Within hybrid DFT (HSE06), Nb3Mo3Al2C4 in P3m1 is found to have a density of states N(E) averaged over approximately EF ± 0.4 eV of 0.450 states/eV per atom.
Mg3Y6Al2In in Immm ([010]–[001] shear strain: +3%) was studied in hybrid DFT (HSE06), where its density of states N(E) averaged over approximately EF ± 0.4 eV equals 0.469 states/eV per atom, its E_strain equals 4.588 meV atom⁻¹ and its shear stress τ equals 1.926 GPa.
Within MS2, PbSi2 in P2/m is found to have a density of states N(E) averaged over approximately EF ± 0.4 eV of 0.125 states/eV per atom.
AgCuIn4 in P4/mmm was studied in hybrid DFT (HSE06), where its density of states N(E) averaged over approximately EF ± 0.4 eV equals 0.318 states/eV per atom.
Within MS-PBEl, Sr2CaNi3Si6 in C2/m is found to have a density of states N(E) averaged over approximately EF ± 0.4 eV of 0.330 states/eV per atom.
Hf4Sn2Bi3Sb3 in Fmm2 was studied in DFT (r2SCAN), where its density of states N(E) averaged over approximately EF ± 0.4 eV equals 0.359 states/eV per atom, its frequency of the highest optical mode at Γ in the computed cell equals 189.0 cm-1 and its mixing enthalpy with respect to P-4m2 Hf2SnSb3 and P-4m2 Hf2SnBi3 equals 28.59 meV atom⁻¹.
ordered Ba0.5Sr0.5InN in Imma was studied in DFT (PBEsol), where its density of states N(E) averaged over approximately EF ± 0.4 eV equals 0.215 states/eV per atom.
Within r2SCAN-L, hexagonal Ni3In is found to have a density of states N(E) averaged over approximately EF ± 0.4 eV of 1.014 states/eV per atom, a spin polarization near EF of -30.97 % and a largest atomic spin magnetic moment of 0.241 μ_B.
Ni10SnSb in C2/m was studied in DFT (PBEsol), where its density of states N(E) averaged over approximately EF ± 0.4 eV equals 1.381 states/eV per atom, its polycrystalline shear modulus in the Voigt-Reuss-Hill approximation equals 74.64 GPa, its isotropic Young's modulus in the Voigt–Reuss–Hill (VRH) scheme equals 199.6 GPa, its frequency of the highest optical mode at Γ in the computed cell equals 288.3 cm-1, its mixing enthalpy with respect to Cmmm Ni5Sb and Cmmm Ni5Sn equals -0.459 meV atom⁻¹ and its Poisson's ratio (Voigt–Reuss–Hill average) equals 0.337.
Within hybrid DFT (HSE06), BaCa5Ga2O2 in I4/mmm is found to have a density of states N(E) averaged over approximately EF ± 0.4 eV of 0.352 states/eV per atom and a frequency of the highest optical mode at Γ in the computed cell of 337.2 cm-1.
HfTa4Mo in P-1 was studied in DFT (PBEsol), where its density of states N(E) averaged over approximately EF ± 0.4 eV equals 1.182 states/eV per atom and its frequency of the highest optical mode at Γ in the computed cell equals 215.2 cm-1.
ordered Mg0.5Zn0.5Zr3O in Fm-3m was studied in BEEF-vdW, where its density of states N(E) averaged over approximately EF ± 0.4 eV equals 0.974 states/eV per atom, its polycrystalline shear modulus in the Voigt-Reuss-Hill approximation equals 14.21 GPa, its isotropic Young's modulus in the Voigt–Reuss–Hill (VRH) scheme equals 41.02 GPa, its frequency of the highest optical mode at Γ in the computed cell equals 471.2 cm-1, its Poisson's ratio (Voigt–Reuss–Hill average) equals 0.444 and its polycrystalline longitudinal sound velocity equals 4.780 km/s.
Within DFT (PBEsol), W3Zn2CdIn6 in Fmmm is found to have a density of states N(E) averaged over approximately EF ± 0.4 eV of 0.296 states/eV per atom, a polycrystalline shear modulus in the Voigt-Reuss-Hill approximation of 73.65 GPa, an isotropic Young's modulus in the Voigt–Reuss–Hill (VRH) scheme of 186.2 GPa, a Poisson's ratio (Voigt–Reuss–Hill average) of 0.264, a polycrystalline longitudinal sound velocity of 4.497 km/s and a polycrystalline transverse sound velocity of 2.546 km/s.
L10 MnPd in P4/mmm (+1% axial strain in the [001] direction) was studied in DFT (PBEsol), where its density of states N(E) averaged over approximately EF ± 0.4 eV equals 0.568 states/eV per atom, its frequency of the highest optical mode at Γ in the computed cell equals 220.9 cm-1, its largest atomic spin magnetic moment equals 3.700 μ_B, its E_strain equals 0.600 meV atom⁻¹ and its uniaxial normal stress (compression negative) equals 1.300 GPa. In the lab, unstrained MnPd (CuAuI type, P4/mmm) shows an ordered moment of 4.4 μB (for Mn, 298 K, neutron diffraction).
Within HISS, Ca2Co2CSi in C2/m is found to have a density of states N(E) averaged over approximately EF ± 0.4 eV of 0.230 states/eV per atom.
Mn3FeRu2Ni3Ga3 in Imm2 was studied in optB88-vdW, where its density of states N(E) averaged over approximately EF ± 0.4 eV equals 0.695 states/eV per atom, its spin polarization near EF equals 47.07 % and its largest atomic spin magnetic moment equals 2.980 μ_B.
Within DFT (PBEsol), ordered MgZn0.25Cd0.75In in P-43m is found to have a density of states N(E) averaged over approximately EF ± 0.4 eV of 0.362 states/eV per atom, a frequency of the highest optical mode at Γ in the computed cell of 205.5 cm-1 and a mixing enthalpy with respect to F-43m MgZnIn and F-43m MgCdIn of -1.144 meV atom⁻¹.
GdCo3B2 in P6/mmm was studied in LDA+U, where its density of states N(E) averaged over approximately EF ± 0.4 eV equals 0.606 states/eV per atom, its spin polarization near EF equals 4.25 % and its largest atomic spin magnetic moment equals 6.918 μ_B.
Within DFT (PBEsol), CaLaAl2Si2 in C2/m is found to have a density of states N(E) averaged over approximately EF ± 0.4 eV of 0.456 states/eV per atom.
Within LAK, MnFe3 in Pm-3n is found to have a density of states N(E) averaged over approximately EF ± 0.4 eV of 0.687 states/eV per atom, a spin polarization near EF of -60.29 % and a largest atomic spin magnetic moment of 3.386 μ_B.
CNb2 in P-3m1 was studied in BEEF-vdW, where its density of states N(E) averaged over approximately EF ± 0.4 eV equals 0.513 states/eV per atom.
Ba2AlNi3Ge4 in C222 was studied in DFT (r2SCAN), where its density of states N(E) averaged over approximately EF ± 0.4 eV equals 0.551 states/eV per atom and its frequency of the highest optical mode at Γ in the computed cell equals 315.1 cm-1.
Within r2SCAN+SOC, La2LuY3Bi6 in C2/m is found to have a density of states N(E) averaged over approximately EF ± 0.4 eV of 0.166 states/eV per atom and a mixing enthalpy with respect to R-3m LaYBi2 and R-3m LuYBi2 of 11.38 meV atom⁻¹.
BaRh2GaP in Fmm2 was studied in BLYP, where its density of states N(E) averaged over approximately EF ± 0.4 eV equals 0.304 states/eV per atom.
Within r2SCAN+SOC, MgHfAs2 in C2/m is found to have a density of states N(E) averaged over approximately EF ± 0.4 eV of 0.147 states/eV per atom.
ordered TiS1.25Te0.75 in P3m1 was studied in HSE06+D3(BJ), where its density of states N(E) averaged over approximately EF ± 0.4 eV equals 0.304 states/eV per atom.
Sc6Co3RuNi2 in I4mm was studied in DFT (LDA), where its density of states N(E) averaged over approximately EF ± 0.4 eV equals 0.594 states/eV per atom, its spin polarization near EF equals 0.50 % and its largest atomic spin magnetic moment equals 0.079 μ_B.
Within DFT (LDA), Ge2STe3 in Cm is found to have a density of states N(E) averaged over approximately EF ± 0.4 eV of 0.474 states/eV per atom.
Within DFT (PBEsol), MoIr3Al2 in P4/mmm is found to have a density of states N(E) averaged over approximately EF ± 0.4 eV of 0.330 states/eV per atom.
Within v2-sregTM, titanium monocarbide (TiC) in Immm (constrained to the TiB lattice) is found to have a density of states N(E) averaged over approximately EF ± 0.4 eV of 0.159 states/eV per atom.
Cu3In3SeS5 in P31m was studied in rev-vdW-DF2, where its density of states N(E) averaged over approximately EF ± 0.4 eV equals 0.146 states/eV per atom.
Within DFT (PBEsol), HfZr3Ti2N6 in P-3m1 is found to have a density of states N(E) averaged over approximately EF ± 0.4 eV of 0.359 states/eV per atom, a polycrystalline shear modulus in the Voigt-Reuss-Hill approximation of 171.8 GPa, an isotropic Young's modulus in the Voigt–Reuss–Hill (VRH) scheme of 426.6 GPa, a C11 of 483.7 GPa, a C12 of 143.4 GPa and a C13 of 191.8 GPa.